Simulation summary

r²SCAN+U gives BaMnTeO₆ (space group P312) a mean free path at which the normalized cumulative κ_ph reaches 0.5 at 300 K in r²SCAN+U BTE calculations of 26.9 nm and a r2SCAN+U BTE 4ph share of heat-carrying phonon scattering at T = 300 K of 6.0 %.
r²SCAN+U gives LuWO₄ (space group P2/c) a mean free path at which the normalized cumulative κ_ph reaches 0.5 at 300 K in r²SCAN+U BTE calculations of 34.3 nm, a r2SCAN+U BTE 4ph share of heat-carrying phonon scattering at T = 300 K of 4.5 % and an enhancement of lattice thermal conductivity by isotopic purification at 300 K (r2SCAN+U) of 0.14 %.
r²SCAN+U predicts that chromic fluoride (CrF₃) (space group R3̄c) has a mean free path at which the normalized cumulative κ_ph reaches 0.5 at 300 K in r²SCAN+U BTE calculations of 34.5 nm and a r2SCAN+U BTE 4ph share of heat-carrying phonon scattering at T = 300 K of 6.2 %.
r²SCAN+U gives Sr₂FeUO₆ (space group P2₁/c) a mean free path at which the normalized cumulative κ_ph reaches 0.5 at 300 K in r²SCAN+U BTE calculations of 24.6 nm and a r2SCAN+U BTE 4ph share of heat-carrying phonon scattering at T = 300 K of 8.1 %.
r²SCAN+U predicts that Ba4CeMn3O12 (space group R-3m) has a mean free path at which the normalized cumulative κ_ph reaches 0.5 at 300 K in r²SCAN+U BTE calculations of 8.9 nm and a r2SCAN+U BTE 4ph share of heat-carrying phonon scattering at T = 300 K of 11.4 %.
r²SCAN+U gives orthorhombic chromium(III) vanadate a mean free path at which the normalized cumulative κ_ph reaches 0.5 at 300 K in r²SCAN+U BTE calculations of 76.6 nm and a r2SCAN+U BTE 4ph share of heat-carrying phonon scattering at T = 300 K of 3.1 %.
r²SCAN+U predicts that LaMoO₃ (space group Pnma) has a mean free path at which the normalized cumulative κ_ph reaches 0.5 at 300 K in r²SCAN+U BTE calculations of 41.5 nm and a r2SCAN+U BTE 4ph share of heat-carrying phonon scattering at T = 300 K of 8.3 %.
r²SCAN+U predicts that perovskite YTiO₃ (space group Pnma) has a mean free path at which the normalized cumulative κ_ph reaches 0.5 at 300 K in r²SCAN+U BTE calculations of 30.4 nm and a r2SCAN+U BTE 4ph share of heat-carrying phonon scattering at T = 300 K of 6.0 %.
r²SCAN+U predicts that Mg₁₄ZnVO₁₆ (space group P4/mmm) has a mean free path at which the normalized cumulative κ_ph reaches 0.5 at 300 K in r²SCAN+U BTE calculations of 214.8 nm, a r2SCAN+U BTE 4ph share of heat-carrying phonon scattering at T = 300 K of 4.7 % and an enhancement of lattice thermal conductivity by isotopic purification at 300 K (r2SCAN+U) of 4.5 %.
r²SCAN+U gives PbCr2SeO8 (space group Cmmm) a mean free path at which the normalized cumulative κ_ph reaches 0.5 at 300 K in r²SCAN+U BTE calculations of 42.2 nm and a r2SCAN+U BTE 4ph share of heat-carrying phonon scattering at T = 300 K of 9.0 %.
r²SCAN+U predicts that nickel orthogermanate (Ni₂GeO₄) (space group Fd3̄m) has a mean free path at which the normalized cumulative κ_ph reaches 0.5 at 300 K in r²SCAN+U BTE calculations of 174.7 nm and a r2SCAN+U BTE 4ph share of heat-carrying phonon scattering at T = 300 K of 3.0 %.
r²SCAN+U gives GdCu₆O₈Cl (space group Fm3̄m) a mean free path at which the normalized cumulative κ_ph reaches 0.5 at 300 K in r²SCAN+U BTE calculations of 57.1 nm and a r2SCAN+U BTE 4ph share of heat-carrying phonon scattering at T = 300 K of 7.0 %.
r²SCAN+U gives LaMnInO₅ (space group Pbam) a mean free path at which the normalized cumulative κ_ph reaches 0.5 at 300 K in r²SCAN+U BTE calculations of 87.8 nm and a r2SCAN+U BTE 4ph share of heat-carrying phonon scattering at T = 300 K of 2.9 %.
r²SCAN+U gives murdochite-type Mg₆MnO₈ a mean free path at which the normalized cumulative κ_ph reaches 0.5 at 300 K in r²SCAN+U BTE calculations of 43.7 nm and a r2SCAN+U BTE 4ph share of heat-carrying phonon scattering at T = 300 K of 3.7 %.
r²SCAN+U predicts that CaCoTi(PO₄)₃ (space group R3c) has a mean free path at which the normalized cumulative κ_ph reaches 0.5 at 300 K in r²SCAN+U BTE calculations of 5.2 nm and a r2SCAN+U BTE 4ph share of heat-carrying phonon scattering at T = 300 K of 32.1 %.
r²SCAN+U gives NiSn(BO₃)₂ (space group R3̄) a mean free path at which the normalized cumulative κ_ph reaches 0.5 at 300 K in r²SCAN+U BTE calculations of 66.3 nm and a r2SCAN+U BTE 4ph share of heat-carrying phonon scattering at T = 300 K of 3.3 %.